At the r2SCAN meta-GGA level, the (100) surface of Ti3CoSi2 [Pnnm] (12.6 Å film) shows an electron work function of 4.15 eV.
At the r2SCAN meta-GGA level, tetragonal La₂SbO₂ (100) [I4/mmm, tetragonal] (film thickness 8.0 Å) (remark: doubtful) shows an electron work function of 3.00 eV.
According to r2SCAN meta-GGA, the (11-20) surface of rhombohedral BaNiGe₂ (barium nickel germanide) [R-3m, rhombohedral] (film thickness 4.1 Å) has an electron work function of 2.94 eV.
According to MS0, the (100) surface of tetragonal TiVAs (titanium vanadium arsenide) [P4/nmm, tetragonal] (film thickness 5.3 Å) has an electron work function of 4.00 eV.
According to HSE06 hybrid DFT, a slab cut parallel to the (10-10) plane of MgZrAl intermetallic (thickness: approx. 14 Å, indexing: ordered cell, substitution: Si for outermost Al) has an electron work function of 3.91 eV.
According to DFT (PBEsol), the (110) surface of TiCrIrZn [F-43m] (4.3 Å film) has an electron work function of 4.33 eV.
At the r2SCAN meta-GGA level, the (110) surface of Ir5Rh4Co [P4/mmm] (7.6 Å film) (remark: doubtful) shows an electron work function of 5.30 eV.
At the r2SCAN meta-GGA level, the (001) surface of cubic Hf₄AuS₈ (hafnium gold sulfide) [F-43m, cubic] (film thickness 15.6 Å) shows an electron work function of 4.44 eV.
At the DFT-LDA level, a slab cut parallel to the (100) plane of V₅Mo₂ intermetallic (parent-cubic {332} orientation, thickness of about 9 Å, with replacement of the outermost vanadium by tantalum) shows an electron work function of 3.88 eV.
According to HSE06 hybrid DFT, a slab cut parallel to the (11-20) plane of RhPd intermetallic (around 10 Å in thickness) has an electron work function of 4.78 eV.
According to TM, tetragonal ordered Hf₀.₅Zr₀.₅Ga (110) [I4₁md, tetragonal] (film thickness 5.4 Å) has an electron work function of 4.77 eV.
According to r2SCAN+SOC, the (10-10) surface of hexagonal Mg₃Y₃Ir₂Au intermetallic [P-62m, hexagonal] (film thickness 12.7 Å) has an electron work function of 2.93 eV.
At the r2SCAN meta-GGA level, the (11-20) surface of trigonal ZrTa₃Al₂C₂ (zirconium tantalum aluminum carbide) [P3m1, trigonal] (film thickness 4.7 Å) shows an electron work function of 3.73 eV.
According to r2SCAN meta-GGA, the (110) surface of tetragonal MnNi₂Al₃ intermetallic [P4/mmm, tetragonal] (film thickness 7.9 Å) has an electron work function of 4.78 eV.
According to HSE03, the (0001) surface of hexagonal TaCo₃ intermetallic [P6₃/mmc, hexagonal] (film thickness 4.1 Å) has an electron work function of 4.60 eV.
At the DFT-LDA level, the (110) surface of TiTe4 [P4/mcc] (18.2 Å film) shows an electron work function of 4.68 eV.
At the r2SCAN meta-GGA level, monoclinic V₃Ti₅C₂N₂ (010) [Cm, monoclinic] (film thickness 3.4 Å) (remark: doubtful: the cells may be in different spin or electronic states, so their differences needn't come from the stated change) shows an electron work function of 3.59 eV.
According to HSE06 hybrid DFT, Al substituting for Sn in a sheet of WSnS4 (1 in 6) (remark: doubtful: the cells may differ in a second way, such as a distortion that only some of them made, so their differences needn't come from the stated change) has an electron work function of 6.13 eV.
According to DFT (PBEsol), the (11-20) surface of hexagonal RuCu intermetallic [P-6m2, hexagonal] (film thickness 6.5 Å) has an electron work function of 4.69 eV.
According to DFT (PBEsol), C14 Laves phase EuMg₂ (10-10) (film thickness 10.8 Å) has an electron work function of 2.99 eV.
At the HSE06 hybrid DFT level, the (001) surface of orthorhombic Rh₄Pd intermetallic [Immm, orthorhombic] (film thickness 13.5 Å) shows an electron work function of 4.79 eV.
According to DFT (PBEsol), the (110) surface of orthorhombic CaAgGe₂ (calcium silver germanide) [Pnma, orthorhombic] (film thickness 9.2 Å) has an electron work function of 4.05 eV.
At the vdW-DF3-opt2 level, the (110) surface of tetragonal Sc₃ZnAl₂ intermetallic [P4/mmm, tetragonal] (film thickness 4.6 Å) (remark: doubtful: the cells may differ in a second way, such as a distortion that only some of them made, so their differences needn't come from the stated change) shows an electron work function of 3.59 eV.
According to r2SCAN meta-GGA, P incorporated on the O sublattice (next to 4 Sn) in a sheet of Sn₃CuO₄ (tin copper oxide) (1 out of 16) (remark: doubtful) has an electron work function of 4.97 eV.
At the DFT (PBEsol) level, the (001) surface of cubic V₄AgTe₈ (vanadium silver telluride) [F-43m, cubic] (film thickness 10.9 Å) shows an electron work function of 4.98 eV.
According to optB88-vdW, the (010) surface of orthorhombic RhPd₅ intermetallic [Cmmm, orthorhombic] (film thickness 5.8 Å) has an electron work function of 5.11 eV.
At the DFT (PBEsol) level, a 2D sheet of MoVS₄ (molybdenum vanadium sulfide) shows an electron work function of 6.00 eV.
At the r2SCAN meta-GGA level, monoclinic Ag₂Te₂Se (001) [C2/m, monoclinic] (film thickness 17.1 Å) shows an electron work function of 5.50 eV.
At the PBEsol+SOC level, the (001) surface of monoclinic IrCo₂ intermetallic [C2/m, monoclinic] (film thickness 5.8 Å) shows an electron work function of 5.36 eV.
At the DFT (PBEsol) level, orthorhombic Al₂GaPAs₂ (001) [Immm, orthorhombic] (film thickness 22.7 Å) shows an electron work function of 4.72 eV.
At the DFT-LDA level, a 2D sheet of trigonal ZrTi₂Te₆ (zirconium titanium telluride) [P-31m, trigonal] (1 monolayer) (remark: doubtful) shows an electron work function of 5.10 eV.
According to r2SCAN+SOC, the (11-20) surface of BaSr2Mg2In2 [R-3m] (13.0 Å film) has an electron work function of 3.12 eV.